Simulation summary

Calculations on the prereaction complex for the ligand exchange TaF₅(g) + Al(C₂H₅)₃(g) → Ta(C₂H₅)F₄(g) + Al(C₂H₅)₂F(g) (singlet state) with ωB97X-D3(BJ) yield a Ta-F distance (bond that the reaction breaks) of 1.94 Å, a Ta-F Mayer bond order (bond that the reaction breaks) of 0.77, a Al-C distance (bond that the reaction breaks) of 2.00 Å, a Al-C Mayer bond order (bond that the reaction breaks) of 0.96, a Ta-C distance (bond that the reaction forms) of 3.72 Å and a Ta-C Mayer bond order (bond that the reaction forms) of 0.00.
Calculations on an In atom (neighbours O at 2.05, 2.16, 2.18, 2.27 and 2.32 Å; H at 2.02 Å; nearest metal Ga at 3.06 Å; 2.02 Å from the defect) at interstitial H (charge 0; as H on metal; nearest metals In at 2.0 Å, Ga at 2.1 Å, Ga at 2.7 Å, Ga at 2.7 Å and In at 2.8 Å) in a-InGaZnO₄ obtained at a quenching rate of 3 K ps⁻¹ with LAK on r2SCAN geometries (remark: a learned potential made the glass; the structure isn't a minimum in HSE06; this form is never the stable one in HSE06) yield a net s spin on the atom (in its PAW sphere) of -0.007 electrons, a net p spin on the atom (in its PAW sphere) of 0.002 electrons and a net d spin on the atom (in its PAW sphere) of 0.017 electrons.
Calculations on dihafnium silicide (space group I4/mcm, #140) (0.2 at.% Si-rich) with RPBE + dilute-defect thermodynamics (remark: the same calculation in r2SCAN missed its lab check on diffusion in compounds; a lower path may exist) yield an effective activation energy at 300 °C of diffusion by the Hf interstitial, formation plus migration (along c) of 8.62 eV.
With ωB97M-V without VV10//ωB97X-D3(BJ), we obtain for gaseous TaCl5 (name: tantalum pentachloride) a dipole moment of 0.00 D.
Calculations on the gas-phase ion-pair formation e⁻ + AlH2(OMe) → AlH(OMe)⁺ + H⁻ + e⁻ with r2SCAN-D4//ωB97X-D3(BJ) (remark: not checked against measurements) yield a thermochemical threshold energy at 0 K of 9.72 eV.
Calculations on an unsupported (011) nanosheet comprising 12 cationic layers of orthorhombic Pca21-HfO₂ (polar axis [001], positive face: F⁻ added, negative face: O → F, 1 each per 37 Å²) with r2SCAN+rVV10 (remark: not checked against measurements) yield a mean bond length in cation layer 1 (counted from the polarization's positive face) of 2.066 Å, a mean bond length in cation layer 2 (counted from the polarization's positive face) of 2.126 Å, a mean bond length in cation layer 3 (counted from the polarization's positive face) of 2.134 Å, a mean bond length in cation layer 4 (counted from the polarization's positive face) of 2.132 Å, a mean bond length in cation layer 5 (counted from the polarization's positive face) of 2.132 Å and a mean bond length in cation layer 6 (counted from the polarization's positive face) of 2.131 Å.
With LAK, we obtain for Heusler Ru₂NbAl (geometry optimized at the r²SCAN level) (remark: its Fermi surface is small, so slight doping could change this greatly; it has a gap, or nearly one, in some functional, so may be no metal) a ballistic conductance per area (across the (001) plane) of 0.0160 ×10¹⁵ S/m², a ballistic conductance per area (across the (110) plane) of 0.0164 ×10¹⁵ S/m² and a ballistic conductance per area (across the (111) plane) of 0.0167 ×10¹⁵ S/m².
With HISS, we obtain for F on O's site in amorphous In-Ga-Zn oxide (In:Ga:Zn = 2:1:2) (at an O site originally bonded to Ga at 1.90 Å, Zn at 2.05 Å, Zn at 2.05 Å, Zn at 2.05 Å) (remark: a learned potential made the glass; not checked against measurements; one site in one model) a reaction energy of filling the O vacancy (negative if favourable) (from ½F2, charge 0 when empty and +1 when filled, Fermi level at the conduction band minimum) of -5.08 eV and a reaction energy of filling the O vacancy (negative if favourable) (from ½F2, charge +2 when empty and +1 when filled, Fermi level at the conduction band minimum) of -4.73 eV.
Calculations on a surface Si atom (bonded to 3 Si, and to Sn of the adsorbate; level with the adsorbate-free surface's top heavy atom) beside the adsorbed product of the step Si-H* + Sn(NMe2)4 → Si-Sn(NMe2)3* + HNMe2 on Si(100)-(2×1) with the dangling bond of every dimer atom saturated by one H (coverage = 0.85/nm2) with r2SCAN+rVV10 (remark: the product may have lower forms) yield a shortest bond length Si-Si of 2.36 Å, a longest bond length Si-Si of 2.41 Å and a bond length Si-Sn (to the adsorbate) of 2.59 Å.
With ωB97M-V//ωB97X-D3(BJ), we obtain for dissociative ionization of gaseous MoO₂HCl by electron impact to give rearranged MoO₂H⁺, neutral Cl and 2 outgoing electrons (remark: not checked against measurements; unsure, as CCSD(T) disagrees) a thermochemical threshold energy at 0 K of 12.22 eV.
With r2SCAN+rVV10, we obtain for Si-alloyed polar Pca2₁ HfO₂ with Si on 6.25% of cation sites (in-plane lattice fixed to the polar phase's (111) plane at 0% biaxial strain, most stable orientation of this phase, one Hf₃₀Si₂O₆₄ special quasirandom structure) an effective coordination number of Si of 5.3, a mean bond length of Si of 1.799 Å, an effective coordination number of Hf of 6.4, a mean bond length of Hf of 2.114 Å, an effective coordination number of O of 3.1 and a mean bond length of O of 2.079 Å.
With r2SCAN+rVV10, we obtain for the reaction Ta-O + NH3 → Ta-NH2 + H-O of one molecule with one Ta-O bond in amorphous Ta2O5 (at one 1.92 Å bond picked for a low product, with the attacked Ta bonded to 5 O, and the leaving O to 2 Ta at an angle of 153° to the bond) (remark: barely checked against measurements; a learned potential made the glass; probably about 0.2 eV too low, to judge by coupled cluster on molecules; the search is unsure in glasses with a metal; the attacked bond doesn't fully break) a transition-state energy (relative to the free gas and the empty glass) of 0.90 eV and an activation barrier (from the molecule's lowest state beside the bond) of 1.71 eV.
With DD-PBE0, we obtain for the Cl-for-O substitution in amorphous Ga-Zn oxide with 1 Ga to every 1 Zn (at an O position whose bonds measured 1.84 and 1.89 Å to Ga and 1.91 Å to Zn before the defect was introduced) (remark: a learned potential made the glass; not checked against measurements; one site in one model; includes a lasting rearrangement of the glass) a transition level below conduction band (+1/-1) of 0.59 eV.
Calculations on gaseous CrO2 (name: chromium dioxide) with ωB97M-V without VV10//ωB97X-D3(BJ) yield a dipole moment of 4.24 D.
Calculations on w-AlN with 16.7% La on the cation sublattice, ordered as complete columns parallel to c (single-domain configuration, supercell of Al₄₀La₈N₄₈, σ_ij = 0 for all components) with DFT (LDA) (remark: the same calculation in r2SCAN+rVV10 missed its lab check) yield a piezoelectric constant d33 of 4.2 pm/V, a piezoelectric constant d31 of -2.3 pm/V, a piezoelectric constant d15 of -7.7 pm/V and a piezoelectric constant d33,f of a clamped film (along c) of 2.93 pm/V.
With optB88-vdW//r2SCAN+rVV10, we obtain for the reaction O-H* + AlMe2(OiPr) → O-AlMe2* + iPrOH (AlMe2(OiPr) = isopropoxodimethylaluminium) at a full inhibitor layer of bis(dimethylamino)dimethylsilane (bound by SiMe2(NMe2)2 + H* → SiC4H12N* + C2H7N; 1.8 per nm²), less one molecule per cell, on amorphous Al2O3 with 7.2 OH per nm² (1.11 nm² cell) (remark: not checked against measurements; one patch of a glass that a learned potential made; the slab has a lower form) a transition-state energy (relative to the separated reactants) of -1.70 eV, an activation barrier (from the adsorbed state) of 0.83 eV, a shift of the transition-state energy by the inhibitor (inhibited less uninhibited surface, each at its best site) of 0.71 eV, a reaction energy (from the separated reactants to the adsorbed products) of -2.14 eV and a reaction energy (from the separated reactants to the separated products) of -1.05 eV.
Calculations on P_Si in beta-silicon nitride (charge 0, spin 1/2, about C1 symmetry, nucleus: Si with 4 N at 1.72 to 1.74 Å, 3.13 Å from the atom with the most spin) with r2SCAN on HSE06 geometries (remark: this charge is never the stable one; the isotropic part lacks core polarization) yield an isotropic ²⁹Si hyperfine coupling a of -100 MHz and an axial ²⁹Si hyperfine coupling b (A∥ = a + 2b) of -5.39 MHz.
With rev-vdW-DF2 on r2SCAN+rVV10 geometries, we obtain for the reaction Si-O + NH3 → Si-NH2 + H-O of one molecule with one Si-O bond in amorphous SiO₂ network (3 typical bonds, averaged) (remark: barely checked against measurements; a learned potential made the glass; probably about 0.2 eV too low, to judge by coupled cluster on molecules; at some sites it includes the molecule's move from another atom, where it may react more easily) an activation barrier (from the molecule's lowest state beside the bond) of 1.94 eV.
Calculations on an O atom (bonded to 3 Ga; 3.99 Å from the defect) at interstitial H (charge -1; as a hydroxyl; nearest metals Ga at 2.6 Å, Ga at 2.6 Å, Ga at 2.8 Å, Ga at 2.9 Å and Ga at 3.1 Å) in amorphous form of Ga₂O₃ with HSE06 on r2SCAN geometries (remark: such values missed their lab check; a learned potential made the glass; metals trap two of the electrons, and in HSE06 such forms are almost never as stable as charge +1; includes a lasting rearrangement of the glass) yield a quadrupole coupling C_Q of ¹⁷O of 4.96 MHz.
Calculations on the gas-phase dissociative electron attachment e⁻ + WMe4 → WMe3⁻ + CH3 with ωB97M-V//ωB97X-D3(BJ) (remark: not checked against measurements; spin-contaminated) yield a thermochemical threshold energy at 0 K of 2.76 eV.
With PBE0-D3(BJ)/SMD//B3LYP-D4 with 12 explicit outer waters, we obtain for the displacement of 3 H₂O from aqueous [Zn(C₂O₄)(H₂O)₄] by C₂O₄²⁻ to form [Zn(C₂O₄)₂(H₂O)]²⁻ (ligand, in any protonation state: oxalate) (remark: the same calculation in ωB97M-V/SMD missed its lab check; the method's mean absolute error on like measurements is 2.2 log units) a log10 of the binding constant at 25 °C of 5.6.
With r2SCAN+rVV10, we obtain for the reaction HfCl4 → HfCl3* + Cl* at a full inhibitor layer of tris(dimethylamino)(methyl)silane (bound by SiMe(NMe2)3 → SiC5H15N2* + C2H6N*; 1.3 per nm²) on bare W(110) (1.48 nm² cell) (remark: not checked against measurements; a higher saddle may lie on the way; from a constrained structure, not a true saddle; the inhibitors move aside, over an unknown barrier; the top may be a constrained point on the way into the layer) a transition-state energy (relative to the separated reactants) of 0.12 eV, an activation barrier (from the adsorbed state) of 0.59 eV and a shift of the transition-state energy by the inhibitor (inhibited less uninhibited surface, each at its best site) of 3.14 eV.
Calculations on the initial uptake of tetrakis(dimethylamido)hafnium after the inhibitor butylphosphonic acid (100 Pa; a full layer wherever it stays) on TiN(111), with a full layer of O in the places of the next N, and H on one O in three versus amorphous HfO2 with 6.7 OH per nm² (precursor at 10 Pa) with transition-state theory on r2SCAN+rVV10 (no better than guessing on published processes) (remark: this method missed its lab check on sticking probabilities; first steps on ideal surfaces, not a film's selectivity; one patch of a glass that a learned potential made; this approach missed its lab check on selectivity; uptake on HfO2 is rough; uptake on oxidised TiN is rough) yield a log10 of the uptake rate on oxidised TiN over that on HfO2 (150 °C) of 7.7, a log10 of the uptake rate on oxidised TiN over that on HfO2 (250 °C) of 8.5 and a log10 of the uptake rate on oxidised TiN over that on HfO2 (350 °C) of 9.0.
With r2SCAN+rVV10, we obtain for wurtzite AlN with Sc on 25% of the cation sites ((0001) film at +1% biaxial strain, one quasi-random Al36Sc12N48 cell, single domain) (remark: not checked against measurements) a piezoelectric constant e33 of 2.56 C/m², a piezoelectric constant e31 of -0.69 C/m², a piezoelectric constant e15 of -0.20 C/m² and a piezoelectric constant e31,f of a clamped film of -2.15 C/m².
Calculations on an interstitial O₂ molecule in a-InGaO with In:Ga = 1:2 (site adjoining a void, optimized at q = 0 to O₂ of spin multiplicity 3, one O with a 2.48 Å bond to In, the other with no M–O bond, ε_F at the CBM, chemical potential from O₂ gas) with DD-PBE0 (remark: a learned potential made the glass; not checked against measurements, and a related check on crystals missed; without dispersion; one site in one model) yield a formation energy (charge 0) of 1.74 eV, a formation energy (charge -1) of 0.49 eV and a formation energy (charge -2) of -0.69 eV.
Calculations on the isolated neutral Ga–In diatomic system (interaction energy as a fraction of the bare internuclear repulsion, lowest state identified) with scalar-relativistic r2SCAN (remark: not checked against measurements) yield a screening function (0.3 Å apart) of 0.128, a screening function (0.35 Å apart) of 0.100, a screening function (0.4 Å apart) of 0.0805, a screening function (0.45 Å apart) of 0.0647, a screening function (0.5 Å apart) of 0.0511 and a screening function (0.6 Å apart) of 0.0331.
Calculations on an added oxygen atom in amorphous TaC (most stable position in a single cell, tantalum neighbors at 1.98, 2.12 and 2.25 Å) with DFT-r2SCAN (remark: a most stable site has a host atom moved to another place, and a lower one may have been missed; a learned potential made the glass) yield a vibrational frequency of O in the fixed host (lowest of three modes) of 279 cm⁻¹, a vibrational frequency of O in the fixed host (middle of three modes) of 338 cm⁻¹ and a vibrational frequency of O in the fixed host (highest of three modes) of 627 cm⁻¹.
Calculations on CH₃COOH + Si(OH)₃(NHSiH₃) = Si(OH)₃(OC(O)(CH₃)) + SiH₃(NH₂) (aqueous, forward reaction) (purely implicit solvation in pure water, undissociated molecules at 1 M) with DLPNO-CCSD(T)/CBS//B3LYP-D4 plus ωB97M-V/SMD solvation (remark: checked against only a few measurements) yield a Gibbs energy of reaction at 25 °C of -13.8 kJ/mol.
With HSE06 on r2SCAN+rVV10 geometries, we obtain for a free-standing (-111) film of 3 cation layers cut from monoclinic (P21/c) Hf0.5Zr0.5O2 (Hf and Zr in alternate planes, bare) (remark: not checked against measurements; the k-mesh can miss a band edge) an electron affinity (from the bulk band edge, mean of both faces) of 2.54 eV.
With B3LYP-D4/C-PCM, we obtain for the first transition state for cleavage of the Si–N bond in the SiCN cluster model Si(OH)₃-NHCH₃ by OH⁻ in aqueous solution (3 further explicit waters, etchant at 1 mol/L, associative path; at this point: Si-O forms and H transfer) a Si-N distance (bond to the leaving group) of 1.731 Å, a magnitude of the imaginary frequency of 147 cm-1, a Si-O distance (forming bond) of 2.439 Å and an angle between the forming bond and the bond to the leaving group of 79 degrees.
With DFT-r2SCAN, we obtain for N on O's site in wurtzite ZnO (space group P63mc) (net spin 2 μB at charge +3 and 1 μB at charge +2) (remark: one charge is never the lowest (negative U); one charge would lose its carrier to a band; such values missed their lab check) an effective phonon energy (charge +3, along the +3/+2 configuration coordinate) of 24 meV, a relaxation energy (charge +2, from the geometry of charge +3) of 1.12 eV, a Huang Rhys factor (charge +2, from the geometry of charge +3) of 38 and an effective phonon energy (charge +2, along the +3/+2 configuration coordinate) of 26 meV.
Calculations on the aqueous conversion of [Ni(C2H4NO2)2(H2O)2] (octahedral, triplet, ligand bound by 2 amine N and 2 carboxyl O) to [Ni(C2H4NO2)2] (square planar, singlet, ligand bound by 2 amine N and 2 carboxyl O) (balanced by liquid water; ligand, in any protonation state: glycinate) with PBE0-D3(BJ)/SMD//B3LYP-D4 with no outer waters (remark: not checked against measurements) yield a standard Gibbs energy change at 25 °C of 37.9 kJ/mol.